Computed values

r²SCAN predicts that Sc₂Re [No. 6] has a formation energy of -0.14 eV/atom. r²SCAN+rVV10 gives FeCrTe₅ [No. 14] a volume of 26.5 Å³/atom. r²SCAN gives Sr₂YBiSe₅ [No. 8] a density of 5.09 g/cm³, an energy above competing phases of 30 meV/atom and a cohesive energy of 4.28 eV/atom. r²SCAN predicts that MnFe₇B₄ [No. 38] has a density of 7.31 g/cm³, an energy above competing phases of 17 meV/atom, a cohesive energy of 5.30 eV/atom and a states at Fermi level of 0.44 per eV per atom. r²SCAN predicts that the monocalcium silicate (130) surface [No. 74] has a surface energy of 1.01 J/m2. r²SCAN gives MoCrB₄ [No. 160] a density of 6.27 g/cm³, an energy above competing phases of 16 meV/atom, a cohesive energy of 6.03 eV/atom and a states at Fermi level of 0.35 per eV per atom. r²SCAN gives HfCoP [No. 62] a density of 11.10 g/cm³, an energy above competing phases of -91 meV/atom, a cohesive energy of 5.92 eV/atom and a states at Fermi level of 0.10 per eV per atom. r²SCAN gives La3Co2TlSn6 [Cmmm] (remark: the magnetic order is undecided) a magnetic moment of 0.14 μB/atom. r²SCAN+U predicts that NaMn2ScO4 [R-3m] has a bulk modulus of 111 GPa. r²SCAN predicts that TaRh3Si [P2/m] has a formation energy of -0.69 eV/atom. r²SCAN predicts that CuInSnGeAs₄ [No. 82] has a formation energy of -0.16 eV/atom. r²SCAN gives Ag₂MgSiS₄ [No. 121] a magnetic moment of 0.00 μB/atom. r²SCAN+U predicts that CaFeRuO₄ [No. 14] (remark: the magnetic order is undecided) has a largest atomic moment of 3.93 μB and a lead of parallel spins over the best other order of -18 meV per magnetic atom. r²SCAN predicts that Hf₈N₅ [No. 115] has a magnetic moment of 0.00 μB/atom. PBEsol gives Co₄Pd₆Pt₄Zn [No. 139] a formation energy of -0.11 eV/atom. r²SCAN gives MgMnIr [No. 129] a largest atomic moment of 3.78 μB, a magnetisation of 0.00 T, a size of the spin polarisation at Fermi level of 0.00 % and a lead of parallel spins over the best other order of -224 meV per magnetic atom. r²SCAN gives HgSnAs2 [I-42d] a formation energy of -0.05 eV/atom. vdW-DF3-opt2 gives LiSr₂BiTe [No. 129] a formation energy of -1.23 eV/atom. r²SCAN gives Mn₄Fe₅ [No. 139] a largest atomic moment of 3.44 μB, a magnetisation of 0.26 T, a size of the spin polarisation at Fermi level of 9 % and a lead of parallel spins over the best other order of -120 meV per magnetic atom. r²SCAN+rVV10 predicts that Co₂IrBi [No. 147] has a calculated band gap of 0.00 eV. r²SCAN+rVV10 gives PtIn₂Se₅ [No. 2] a volume of 24.6 Å³/atom. HSE06 predicts that AlF3 [R3m] has a calculated least direct gap of 8.52 eV. In experiments on AlF3 (R-3c), the band gap is 11.0 eV (approximate value). r²SCANh predicts that Ag₂(BF₄)F₂ [No. 6] has a calculated band gap of 1.00 eV. r²SCAN gives Ca2AlOsO6 [P21/c] a formation energy of -2.63 eV/atom.